Simulation summary

HSE06 on r²SCAN+rVV10 geometries gives an O vacancy at the 180° domain wall on (010) in polar orthorhombic (Pca2₁) HfO2 (with the tetragonal pattern reversed and the polar layers in register, which is locally Pbca, at +1% biaxial strain across the polar axis, charge 0, defect at (0.25, 0.75, 0.25) of the non-polar parent's cell, 3-fold O site, one defect per 53 Å² of wall, wall moving with oxygen crossing the cation plane) (remark: not checked against measurements) a barrier for the wall to step through the defect (easier direction) of 0.894 eV, a barrier for the wall to step through the defect (harder direction) of 0.934 eV, a highest overall climb for the wall to pass the defect (easier direction) of 1.003 eV, a highest overall climb for the wall to pass the defect (harder direction) of 1.012 eV and a barrier for the same area of wall without the defect of 0.973 eV.

HSE06 on r²SCAN+rVV10 geometries predicts that a proton bound to O at the 180° domain wall on (11-20) in R3c LiNbO3 (Y wall, defect charged +1, at (0.25, 0.625, 0.875) of the rhombohedral cell of the unpolarized parent, 82 Å² of wall for each defect) (remark: not checked against measurements; the defect changes its form as the wall passes; uncorrected for its images' field, which can attract the wall) has a barrier for the wall to step through the defect (easier direction) of 0.114 eV, a barrier for the wall to step through the defect (harder direction) of 0.163 eV, a highest overall climb for the wall to pass the defect (easier direction) of 0.598 eV and a highest overall climb for the wall to pass the defect (harder direction) of 0.632 eV.

r²SCAN+rVV10 predicts that Gd in place of Hf at the 180° domain wall on (100) in polar orthorhombic (Pca21) HfO2 (with the tetragonal pattern kept and the polar layers in register, charge -1, defect at (0.5, 0, 0.5) of the non-polar parent's cell, one defect per 51 Å² of wall, wall moving with oxygen staying in its cation tetrahedron) (remark: not checked against measurements; the fixed cell favours places midway through a step; depends on the cell's width; uncorrected for its images' field, which can attract the wall) has a barrier for the wall to step through the defect (easier direction) of 0.180 eV, a barrier for the wall to step through the defect (harder direction) of 0.182 eV, a highest overall climb for the wall to pass the defect (easier direction) of 0.370 eV and a highest overall climb for the wall to pass the defect (harder direction) of 0.373 eV.

HSE06 on r²SCAN+rVV10 geometries predicts that an O vacancy at the 180° domain wall on (010) in polar orthorhombic (Pca2₁) Hf0.5Zr0.5O2 (wall propagation by O passage through the cation plane, tetragonal mode flipped with zero polar-layer shift (local Pbca stacking), (001)-layered cations, defect charge 0, 4-fold O site at (0.25, 0.25, 0.25) of the nonpolar prototype cell, areal defect density 1/(53 Å²)) (remark: not checked against measurements) has a barrier for the wall to step through the defect (easier direction) of 0.894 eV, a barrier for the wall to step through the defect (harder direction) of 0.894 eV, a highest overall climb for the wall to pass the defect (easier direction) of 0.894 eV, a highest overall climb for the wall to pass the defect (harder direction) of 0.894 eV and a barrier for the same area of wall without the defect of 0.849 eV.

LDA on r²SCAN+rVV10 geometries predicts that O in place of N at the 180° domain wall on (21-30) in wurtzite AlN (an IDB* with a kink every 2½ cells, whose step moves those kinks, charge +1, one defect per 123 Å² of wall) (remark: not checked against measurements; uncorrected for its images' field, which can attract the wall) has a barrier for the wall to step through the defect (easier direction) of 1.039 eV, a barrier for the wall to step through the defect (harder direction) of 1.042 eV, a highest overall climb for the wall to pass the defect (easier direction) of 1.588 eV and a highest overall climb for the wall to pass the defect (harder direction) of 1.600 eV.

LDA on r²SCAN+rVV10 geometries gives Sc-for-Al substitution at the (10-10) 180° domain wall of wurtzite-structure AlN (inversion boundary IDB* with zigzag structure, defect with q = 0, periodic wall area 185 Å² per defect, wall moved without bending) (remark: not checked against measurements) a barrier for the wall to step through the defect (easier direction) of 5.640 eV, a barrier for the wall to step through the defect (harder direction) of 5.774 eV, a highest overall climb for the wall to pass the defect (easier direction) of 5.892 eV, a highest overall climb for the wall to pass the defect (harder direction) of 5.896 eV and a barrier for the same area of wall without the defect of 5.791 eV.

r²SCAN on r²SCAN+rVV10 geometries predicts that a gallium vacancy located in the (21-30) 180° domain wall of wurtzite-structure GaN (array of kinks spaced 2.5 cells apart on an IDB*, wall moves as the kinks move, defect of charge -3, wall area 87 Å²/defect) (remark: not checked against measurements; uncorrected for its images' field, which can attract the wall) has a barrier for the wall to step through the defect (easier direction) of 0.365 eV, a barrier for the wall to step through the defect (harder direction) of 0.368 eV, a highest overall climb for the wall to pass the defect (easier direction) of 1.716 eV and a highest overall climb for the wall to pass the defect (harder direction) of 1.907 eV.

r²SCAN+rVV10 predicts that C in place of N at the 180° domain wall on (10-10) in wurtzite AlN (the zigzag inversion boundary IDB*, at +4% biaxial strain across the polar axis, charge -1, one defect per 94 Å² of wall, wall moving held flat) (remark: not checked against measurements; uncorrected for its images' field, which can attract the wall) has a barrier for the wall to step through the defect (easier direction) of 1.890 eV, a barrier for the wall to step through the defect (harder direction) of 1.908 eV, a highest overall climb for the wall to pass the defect (easier direction) of 2.064 eV and a highest overall climb for the wall to pass the defect (harder direction) of 2.091 eV.